DFT results

Crystal  Space group  Functional  Permittivity at 633 nm (ε1)  Permittivity at 633 nm (ε2)
Zr2Cu2Sn  P4/mbm  r2SCAN  3.1  20